Ti4Nb3Al9 (P4/mmm), -3% biaxial strain in the (001) plane, other dimensions held by DFT-PBE -> calculated band gap 0.00 eV